First-principles data

compound	symmetry	case	method	remark	result
monoclinic BaSrBi4O12	C2/m, monoclinic	-	SevenNet-l3i5 (machine-learned potential)	-	isotropic aggregate V_S 2.079 km s⁻¹; elastic Debye temperature θ_D 266.5 K
tetragonal RhAu2Zn3(110) slab	P4/mmm, tetragonal	t_film = 8.6 Å	PBEsol	-	calculated band gap 0.00 eV
TiNb7Al4C4	P3m1	-	vdW-DF3-opt1	doubtful: it includes the strain energy of another functional's geometry	E_form -0.62 eV atom⁻¹
orthorhombic ordered Cd0.5Zn0.5O	Cmc2_1, orthorhombic	-	HSEsol	-	calculated direct band gap 1.272 eV
triclinic MgHg2O3	P1, triclinic	-	rev-vdW-DF2	doubtful	hole effective mass (harmonic mean over directions) 1.648 m0
orthorhombic Hf2V3W4	Immm, orthorhombic	-	PET-MAD-S 1.6 (machine-learned potential)	-	isotropic aggregate V_S 2.167 km s⁻¹; elastic Debye temperature θ_D 285.6 K
triclinic Hf2Zr2S5Te3	P1, triclinic	neutral sulfur vacancy (site 2 of 5), 24-atom cell, chemical potentials of the pure elements	LDA	doubtful: it includes the strain energy of another functional's geometry	formation energy 3.88 eV
Sn4Bi2P	R-3m	neutral Sn interstitial, 28-atom cell	r2SCAN+SOC	-	DOS within ~0.4 eV of E_F 0.405 states/eV per atom